Simulation summary

formula, case, method, remark, result
amorphous InGaZnO4 of low density (5.24 g/cm³), "O atom (neighbours Ga at 1.89 Å (which has 4 O), In at 2.06 Å (4 O), In at 2.22 Å (6 O)), defect-free, quenched sample 1, 1 eV broadening, energy scale calibrated to ZnO's measured peak", r2SCAN with half a core hole, such values missed their lab check; a learned potential made the glass, onset of the O K-edge absorption (where the cross-section reaches 0.25 Mb) 531.20 eV; centroid of the O K-edge absorption (over 528 to 548 eV) 538.60 eV; peak energy of the O K-edge absorption (1st of 3 peaks) 533.7 eV; peak energy of the O K-edge absorption (2nd of 3 peaks) 538.3 eV; peak energy of the O K-edge absorption (3rd of 3 peaks) 540.7 eV
amorphous In-Zn-O with In:Zn = 1:1, "O atom (neighbours Zn at 2.00 Å (which has 4 O), Zn at 2.06 Å (4 O), In at 2.24 Å (6 O), In at 2.29 Å (6 O)), defect-free, quenched sample 6, 1 eV broadening, energy scale calibrated to ZnO's measured peak", r2SCAN with a full core hole, such values missed their lab check; a learned potential made the glass, onset of the O K-edge absorption (where the cross-section reaches 0.25 Mb) 531.73 eV; centroid of the O K-edge absorption (over 528 to 548 eV) 538.14 eV; peak energy of the O K-edge absorption (1st of 3 peaks) 533.8 eV; peak energy of the O K-edge absorption (2nd of 3 peaks) 538.3 eV; peak energy of the O K-edge absorption (3rd of 3 peaks) 542.6 eV
a-In–Ga–Zn–O with cation ratio In:Ga:Zn = 2:3:1, "O atom (neighbours Zn at 1.91 Å (which has 4 O), In at 2.09 Å (5 O), In at 2.11 Å (5 O); 2.46 Å from the defect) at an O vacancy (charge 0; the missing O was bonded to 2 In and 1 Ga; nearest metals Ga at 1.5 Å, In at 1.7 Å, In at 2.5 Å, Ga at 2.8 Å and Zn at 3.1 Å), 1 eV broadening, energy scale calibrated to ZnO's measured peak", LAK with a full core hole on r2SCAN geometries, such values missed their lab check; a learned potential made the glass, onset of the O K-edge absorption (where the cross-section reaches 0.25 Mb) 531.51 eV; centroid of the O K-edge absorption (over 528 to 548 eV) 538.28 eV; peak energy of the O K-edge absorption (1st of 5 peaks) 533.2 eV; peak energy of the O K-edge absorption (2nd of 5 peaks) 536.9 eV; peak energy of the O K-edge absorption (3rd of 5 peaks) 539.7 eV; peak energy of the O K-edge absorption (4th of 5 peaks) 544.4 eV
a-In–Ga–Zn–O with cation ratio In:Ga:Zn = 3:2:1, "mean spectrum of 8 random O atoms, defect-free, quenched sample 7, 1 eV broadening, energy scale calibrated to ZnO's measured peak", r2SCAN with half a core hole, such values missed their lab check; a learned potential made the glass, onset of the O K-edge absorption (where the cross-section reaches 0.25 Mb) 531.70 eV; centroid of the O K-edge absorption (over 528 to 548 eV) 538.80 eV; peak energy of the O K-edge absorption (1st of 2 peaks) 534.2 eV; peak energy of the O K-edge absorption (2nd of 2 peaks) 538.2 eV
amorphous In-Ga-O with In:Ga = 1:5, "O atom (neighbours Ga at 1.84 Å (which has 4 O), Ga at 1.85 Å (4 O), Ga at 1.97 Å (5 O)), defect-free, quenched sample 1, 1 eV broadening, energy scale calibrated to ZnO's measured peak", r2SCAN with half a core hole, such values missed their lab check; a learned potential made the glass, onset of the O K-edge absorption (where the cross-section reaches 0.25 Mb) 533.03 eV; centroid of the O K-edge absorption (over 528 to 548 eV) 539.53 eV; peak energy of the O K-edge absorption (1st of 2 peaks) 536.1 eV; peak energy of the O K-edge absorption (2nd of 2 peaks) 540.0 eV
amorphous In-Zn-O with In:Zn = 1:3, "O atom (of a hydroxyl; neighbours Zn at 1.91 Å (which has 4 O), In at 2.16 Å (5 O), In at 2.17 Å (6 O); H at 1.073 Å; 1.07 Å from the defect) at interstitial H (charge +1; as a hydroxyl; nearest metals Zn at 2.4 Å, Zn at 2.5 Å, In at 2.6 Å, In at 2.7 Å and In at 2.7 Å), 1 eV broadening, energy scale calibrated to ZnO's measured peak", r2SCAN with a full core hole, such values missed their lab check; a learned potential made the glass, onset of the O K-edge absorption (where the cross-section reaches 0.25 Mb) 533.08 eV; centroid of the O K-edge absorption (over 528 to 548 eV) 539.88 eV; peak energy of the O K-edge absorption (1st of 2 peaks) 535.4 eV; peak energy of the O K-edge absorption (2nd of 2 peaks) 540.8 eV
amorphous Ga-Zn-O with Ga:Zn = 1:5, "O atom (of a hydroxyl; neighbours Zn at 1.92 Å (which has 4 O), Zn at 1.95 Å (4 O); H at 0.991 Å; 0.99 Å from the defect) at interstitial H (charge +1; as a hydroxyl; nearest metals Zn at 2.5 Å, Zn at 2.5 Å, Zn at 2.6 Å, Zn at 2.8 Å and Zn at 2.9 Å), 1 eV broadening, energy scale calibrated to ZnO's measured peak", LAK with a full core hole on r2SCAN geometries, such values missed their lab check; a learned potential made the glass; includes a lasting rearrangement of the glass, onset of the O K-edge absorption (where the cross-section reaches 0.25 Mb) 533.40 eV; centroid of the O K-edge absorption (over 528 to 548 eV) 539.49 eV; peak energy of the O K-edge absorption (1st of 2 peaks) 535.1 eV; peak energy of the O K-edge absorption (2nd of 2 peaks) 538.7 eV
a-In–Ga–Zn–O with cation ratio In:Ga:Zn = 2:1:3, "O atom (of a hydroxyl; neighbours Zn at 2.00 Å (which has 4 O), Zn at 2.04 Å (4 O), In at 2.46 Å (6 O); H at 0.995 Å; 1.0 Å from the defect) at interstitial H (charge +1; as a hydroxyl; nearest metals Zn at 2.5 Å, Zn at 2.5 Å, Zn at 2.6 Å, In at 2.7 Å and In at 3.2 Å), 1 eV broadening, energy scale calibrated to ZnO's measured peak", LAK with a full core hole on r2SCAN geometries, such values missed their lab check; a learned potential made the glass; includes a lasting rearrangement of the glass, onset of the O K-edge absorption (where the cross-section reaches 0.25 Mb) 533.53 eV; centroid of the O K-edge absorption (over 528 to 548 eV) 539.17 eV; peak energy of the O K-edge absorption (1st of 2 peaks) 535.8 eV; peak energy of the O K-edge absorption (2nd of 2 peaks) 539.1 eV
a-In–Ga–Zn–O with cation ratio In:Ga:Zn = 10:1:1, "O atom (neighbours In at 2.12 Å (which has 6 O), In at 2.15 Å (6 O), In at 2.15 Å (6 O), In at 2.49 Å (6 O)), defect-free, quenched sample 6, 1 eV broadening, energy scale calibrated to ZnO's measured peak", r2SCAN with a full core hole, such values missed their lab check; a learned potential made the glass, onset of the O K-edge absorption (where the cross-section reaches 0.25 Mb) 531.13 eV; centroid of the O K-edge absorption (over 528 to 548 eV) 538.15 eV; peak energy of the O K-edge absorption (1st of 2 peaks) 533.2 eV; peak energy of the O K-edge absorption (2nd of 2 peaks) 537.9 eV
amorphous In-Ga-Zn oxide (In:Ga:Zn = 1:3:6), "O atom (neighbours Ga at 1.94 Å (which has 5 O), Zn at 2.04 Å (4 O), Zn at 2.19 Å (4 O), Zn at 2.22 Å (5 O)), defect-free, quenched sample 5, 1 eV broadening, energy scale calibrated to ZnO's measured peak", r2SCAN with a full core hole, such values missed their lab check; a learned potential made the glass, onset of the O K-edge absorption (where the cross-section reaches 0.25 Mb) 531.63 eV; centroid of the O K-edge absorption (over 528 to 548 eV) 538.40 eV; peak energy of the O K-edge absorption (1st of 3 peaks) 533.9 eV; peak energy of the O K-edge absorption (2nd of 3 peaks) 537.3 eV; peak energy of the O K-edge absorption (3rd of 3 peaks) 545.9 eV
amorphous In-Ga oxide (In:Ga = 3:1), "O atom (neighbours Ga at 1.86 Å (which has 5 O), In at 2.02 Å (4 O), In at 2.20 Å (6 O)), defect-free, quenched sample 7, 1 eV broadening, energy scale calibrated to ZnO's measured peak", r2SCAN with a full core hole, such values missed their lab check; a learned potential made the glass, onset of the O K-edge absorption (where the cross-section reaches 0.25 Mb) 531.21 eV; centroid of the O K-edge absorption (over 528 to 548 eV) 538.43 eV; peak energy of the O K-edge absorption (1st of 3 peaks) 533.0 eV; peak energy of the O K-edge absorption (2nd of 3 peaks) 535.8 eV; peak energy of the O K-edge absorption (3rd of 3 peaks) 540.2 eV
a-In–Ga–Zn–O with cation ratio In:Ga:Zn = 5:1:6, "O atom (neighbours Zn at 1.93 Å (which has 4 O), Zn at 1.94 Å (4 O), Ga at 2.02 Å (5 O), In at 2.25 Å (6 O)), defect-free, quenched sample 6, 1 eV broadening, energy scale calibrated to ZnO's measured peak", LAK with a full core hole on r2SCAN geometries, such values missed their lab check; a learned potential made the glass, onset of the O K-edge absorption (where the cross-section reaches 0.25 Mb) 532.18 eV; centroid of the O K-edge absorption (over 528 to 548 eV) 538.56 eV; peak energy of the O K-edge absorption (1st of 2 peaks) 534.8 eV; peak energy of the O K-edge absorption (2nd of 2 peaks) 537.5 eV
a-In–Ga–Zn–O with cation ratio In:Ga:Zn = 1:4:1, "O atom (neighbours Ga at 1.85 Å (which has 4 O), Zn at 1.97 Å (4 O), Ga at 2.09 Å (5 O), In at 2.21 Å (5 O)), defect-free, quenched sample 5, 1 eV broadening, energy scale calibrated to ZnO's measured peak", r2SCAN with half a core hole, such values missed their lab check; a learned potential made the glass, onset of the O K-edge absorption (where the cross-section reaches 0.25 Mb) 532.68 eV; centroid of the O K-edge absorption (over 528 to 548 eV) 539.14 eV; peak energy of the O K-edge absorption (1st of 2 peaks) 535.2 eV; peak energy of the O K-edge absorption (2nd of 2 peaks) 540.1 eV
amorphous Ga-Zn-O with Ga:Zn = 1:1, "O atom (of a hydroxyl; neighbours Zn at 1.91 Å (which has 4 O), Zn at 1.99 Å (4 O), Ga at 2.35 Å (5 O); H at 0.993 Å; 0.99 Å from the defect) at interstitial H (charge +1; as a hydroxyl; nearest metals Zn at 2.2 Å, Zn at 2.5 Å, Ga at 2.7 Å, Zn at 2.7 Å and Ga at 2.8 Å), 1 eV broadening, energy scale calibrated to ZnO's measured peak", LAK with a full core hole on r2SCAN geometries, such values missed their lab check; a learned potential made the glass; includes a lasting rearrangement of the glass, onset of the O K-edge absorption (where the cross-section reaches 0.25 Mb) 533.45 eV; centroid of the O K-edge absorption (over 528 to 548 eV) 539.59 eV; peak energy of the O K-edge absorption (1st of 2 peaks) 535.3 eV; peak energy of the O K-edge absorption (2nd of 2 peaks) 540.3 eV
amorphous In-Ga-Zn oxide (In:Ga:Zn = 3:1:1), "O atom (neighbours Zn at 1.84 Å (which has 3 O), Zn at 1.89 Å (4 O), In at 2.07 Å (5 O); 2.65 Å from the defect) at an O vacancy (charge 0; the missing O was bonded to 3 In and 1 Zn; nearest metals In at 1.8 Å, In at 2.1 Å, Zn at 2.4 Å, In at 2.4 Å and Ga at 2.9 Å), 1 eV broadening, energy scale calibrated to ZnO's measured peak", r2SCAN with a full core hole, such values missed their lab check; a learned potential made the glass, onset of the O K-edge absorption (where the cross-section reaches 0.25 Mb) 531.66 eV; centroid of the O K-edge absorption (over 528 to 548 eV) 538.68 eV; peak energy of the O K-edge absorption (1st of 4 peaks) 533.5 eV; peak energy of the O K-edge absorption (2nd of 4 peaks) 535.1 eV; peak energy of the O K-edge absorption (3rd of 4 peaks) 543.1 eV; peak energy of the O K-edge absorption (4th of 4 peaks) 546.6 eV
amorphous In-Ga-O with In:Ga = 2:1, O atom (of those within 4 Å) whose 1s level changes most at an O vacancy (charge +2), r2SCAN with a full core hole, such values missed their lab check; a learned potential made the glass; some sites aren't minima in HSE06; some sites include a lasting rearrangement of the glass, "onset of the O K-edge absorption (where the cross-section reaches 0.25 Mb, with 1 eV broadening, calibrated to ZnO's measured peak, mean over 35 sites) 531.71 eV; onset of the O K-edge absorption (where the cross-section reaches 0.25 Mb, with 1 eV broadening, calibrated to ZnO's measured peak, lowest of 35 sites) 530.73 eV; onset of the O K-edge absorption (where the cross-section reaches 0.25 Mb, with 1 eV broadening, calibrated to ZnO's measured peak, highest of 35 sites) 532.57 eV; scatter (1σ) of the onset of the O K-edge absorption (over 35 sites) 0.49 eV; onset of the O K-edge absorption (where the cross-section reaches 0.25 Mb, with 1 eV broadening, calibrated to ZnO's measured peak, mean over the 11 sites where it's bonded to 2 In and 1 Ga) 531.59 eV; onset of the O K-edge absorption (where the cross-section reaches 0.25 Mb, with 1 eV broadening, calibrated to ZnO's measured peak, mean over the 7 sites where it's bonded to 2 In and 2 Ga) 532.01 eV"
amorphous Ga-Zn-O with Ga:Zn = 2:1, "mean spectrum of 8 random O atoms, defect-free, quenched sample 5, 1 eV broadening, energy scale calibrated to ZnO's measured peak", r2SCAN with a full core hole, such values missed their lab check; a learned potential made the glass, onset of the O K-edge absorption (where the cross-section reaches 0.25 Mb) 532.67 eV; centroid of the O K-edge absorption (over 528 to 548 eV) 538.69 eV; peak energy of the O K-edge absorption (1st of 2 peaks) 534.7 eV; peak energy of the O K-edge absorption (2nd of 2 peaks) 537.5 eV
amorphous In-Zn-O with In:Zn = 1:2, "O atom (of a hydroxyl; neighbours Zn at 2.03 Å (which has 5 O), Zn at 2.05 Å (4 O), In at 2.26 Å (6 O); H at 0.969 Å; 0.97 Å from the defect) at interstitial H (charge +1; as a hydroxyl; nearest metals Zn at 2.4 Å, Zn at 2.4 Å, Zn at 2.5 Å, Zn at 2.6 Å and In at 2.8 Å), 1 eV broadening, energy scale calibrated to ZnO's measured peak", LAK with a full core hole on r2SCAN geometries, such values missed their lab check; a learned potential made the glass, onset of the O K-edge absorption (where the cross-section reaches 0.25 Mb) 533.18 eV; centroid of the O K-edge absorption (over 528 to 548 eV) 539.22 eV; peak energy of the O K-edge absorption (1st of 3 peaks) 535.4 eV; peak energy of the O K-edge absorption (2nd of 3 peaks) 537.1 eV; peak energy of the O K-edge absorption (3rd of 3 peaks) 539.1 eV
amorphous In-Ga-Zn oxide (In:Ga:Zn = 2:1:2), "O atom (of a hydroxyl; neighbours Ga at 1.86 Å (which has 4 O), Zn at 2.00 Å (4 O); H at 0.975 Å; 0.97 Å from the defect) at interstitial H (charge +1; as a hydroxyl; nearest metals Ga at 2.4 Å, Zn at 2.4 Å, Ga at 2.9 Å, Zn at 3.0 Å and In at 3.3 Å), 1 eV broadening, energy scale calibrated to ZnO's measured peak", LAK with a full core hole on r2SCAN geometries, such values missed their lab check; a learned potential made the glass, onset of the O K-edge absorption (where the cross-section reaches 0.25 Mb) 533.90 eV; centroid of the O K-edge absorption (over 528 to 548 eV) 539.49 eV; peak energy of the O K-edge absorption (1st of 3 peaks) 536.7 eV; peak energy of the O K-edge absorption (2nd of 3 peaks) 543.0 eV; peak energy of the O K-edge absorption (3rd of 3 peaks) 545.9 eV
a-In–Ga–Zn–O with cation ratio In:Ga:Zn = 2:1:1, "O atom (of a hydroxyl; neighbours In at 2.12 Å (which has 6 O), In at 2.12 Å (6 O); H at 0.966 Å; 0.97 Å from the defect) at interstitial H (charge +1; as a hydroxyl; nearest metals In at 2.5 Å, In at 2.5 Å, Ga at 2.5 Å, Ga at 2.5 Å and In at 2.9 Å), 1 eV broadening, energy scale calibrated to ZnO's measured peak", LAK with a full core hole on r2SCAN geometries, such values missed their lab check; a learned potential made the glass, onset of the O K-edge absorption (where the cross-section reaches 0.25 Mb) 533.74 eV; centroid of the O K-edge absorption (over 528 to 548 eV) 539.31 eV; peak energy of the O K-edge absorption (1st of 3 peaks) 535.6 eV; peak energy of the O K-edge absorption (2nd of 3 peaks) 539.7 eV; peak energy of the O K-edge absorption (3rd of 3 peaks) 541.3 eV
amorphous Ga-Zn-O with Ga:Zn = 5:1, "O atom (neighbours Ga at 1.82 Å (which has 4 O), Ga at 1.95 Å (4 O), Zn at 1.99 Å (4 O)), defect-free, quenched sample 6, 1 eV broadening, energy scale calibrated to ZnO's measured peak", r2SCAN with half a core hole, such values missed their lab check; a learned potential made the glass, onset of the O K-edge absorption (where the cross-section reaches 0.25 Mb) 532.23 eV; centroid of the O K-edge absorption (over 528 to 548 eV) 539.16 eV; peak energy of the O K-edge absorption (1st of 4 peaks) 534.9 eV; peak energy of the O K-edge absorption (2nd of 4 peaks) 536.6 eV; peak energy of the O K-edge absorption (3rd of 4 peaks) 539.3 eV; peak energy of the O K-edge absorption (4th of 4 peaks) 546.2 eV
a-Ga2O3, "O atom (neighbours Ga at 1.85 Å (which has 4 O), Ga at 1.88 Å (5 O), Ga at 2.01 Å (5 O)), defect-free, quenched sample 8, 1 eV broadening, energy scale calibrated to ZnO's measured peak", r2SCAN with a full core hole, such values missed their lab check; a learned potential made the glass, onset of the O K-edge absorption (where the cross-section reaches 0.25 Mb) 533.18 eV; centroid of the O K-edge absorption (over 528 to 548 eV) 538.55 eV; peak energy of the O K-edge absorption (1st of 3 peaks) 534.9 eV; peak energy of the O K-edge absorption (2nd of 3 peaks) 539.8 eV; peak energy of the O K-edge absorption (3rd of 3 peaks) 545.1 eV
a-In–Ga–Zn–O with cation ratio In:Ga:Zn = 1:1:2, "O atom (neighbours Zn at 1.95 Å (which has 4 O), Ga at 1.98 Å (5 O), Zn at 2.08 Å (4 O), In at 2.48 Å (6 O)), defect-free, quenched sample 6, 1 eV broadening, energy scale calibrated to ZnO's measured peak", r2SCAN with half a core hole, such values missed their lab check; a learned potential made the glass, onset of the O K-edge absorption (where the cross-section reaches 0.25 Mb) 532.04 eV; centroid of the O K-edge absorption (over 528 to 548 eV) 538.57 eV; peak energy of the O K-edge absorption (1st of 2 peaks) 534.7 eV; peak energy of the O K-edge absorption (2nd of 2 peaks) 545.2 eV
a-In–Ga–Zn–O with cation ratio In:Ga:Zn = 2:2:1, "O atom (neighbours Zn at 1.90 Å (which has 3 O), In at 2.05 Å (5 O), Zn at 2.09 Å (4 O)), defect-free, quenched sample 7, 1 eV broadening, energy scale calibrated to ZnO's measured peak", r2SCAN with a full core hole, such values missed their lab check; a learned potential made the glass, onset of the O K-edge absorption (where the cross-section reaches 0.25 Mb) 530.99 eV; centroid of the O K-edge absorption (over 528 to 548 eV) 538.33 eV; peak energy of the O K-edge absorption (1st of 4 peaks) 533.0 eV; peak energy of the O K-edge absorption (2nd of 4 peaks) 536.5 eV; peak energy of the O K-edge absorption (3rd of 4 peaks) 539.0 eV; peak energy of the O K-edge absorption (4th of 4 peaks) 545.5 eV